First-principles data

A neutral Ta vacancy (site 2 of 4) in Ta5NbN6 [P-6] (36-atom cell, from the pure elements) was studied in PBEsol, where its E_f equals 4.3 eV.
Within PBEsol, a neutral F vacancy (site 4 of 4) in Mg3CdF8 [P2/m] (24-atom cell, from the pure elements) is found to have an E_f of 6.3 eV.
The point defect Al_Ga× in GaAl2N3 [P3m1, No. 156] (+2% biaxial strain in the (0001) plane (cubic {111}), 24-atom supercell, referenced to the pure elements) was studied in LDA (remark: doubtful: it includes the strain energy of another functional's geometry), where its E_f equals -1.7 eV.
Within PET-MAD-S 1.6 (machine-learned potential), a neutral Ge-on-C antisite (site 1 of 3) in Si6C5Ge [Pmm2] (48-atom cell, from the pure elements) is found to have an E_f of 3.9 eV.
Within PBEsol, the point defect Ta_i× in TaSi5Ge6 [P-4m2, No. 115] (pure-element reservoirs, 24-atom supercell) is found to have an E_f of -0.6 eV.
Within PET-OMat-S (machine-learned potential), the point defect V_Na× in soda niter (NaNO3) (pure-element reservoirs, 40-atom supercell) is found to have an E_f of 4.0 eV.
Within AM05, the point defect V_Al× (site 4 of 4) in Ga2Al4PAs5 [Cm, No. 8] (pure-element reservoirs, 36-atom supercell) (remark: doubtful: it includes the strain energy of another functional's geometry) is found to have an E_f of 3.8 eV.
A neutral Si vacancy (site 3 of 5) in GeSi5C5Sn [P3m1] (36-atom cell, from the pure elements) was studied in PET-OMat-S (machine-learned potential), where its E_f equals 5.1 eV.
A neutral O vacancy (site 4 of 7) in K3B2Ta2NbO12 [Amm2] (40-atom cell, from the pure elements) was studied in SCAN (remark: doubtful: it includes the strain energy of another functional's geometry), where its E_f equals 6.1 eV.
Within r²SCAN, the point defect Ge_Si× (site 2 of 4) in Pt8Ge3Si5 [Pm, No. 6] (pure-element reservoirs, 32-atom supercell) is found to have an E_f of 0.4 eV.
Within optB86b-vdW, the point defect V_Al× (next to 8 Al and 4 Cu) in CuAl3 [P4/mmm, No. 123] (Cu-rich case, periodic cell with 32 atoms) (remark: doubtful: it includes the strain energy of another functional's geometry) is found to have an E_f of 1.0 eV.
Within LDA, a neutral Hf vacancy in HfPtSe2Te2 [P3m1] (24-atom cell, from the pure elements) (remark: doubtful: it includes the strain energy of another functional's geometry) is found to have an E_f of 4.6 eV.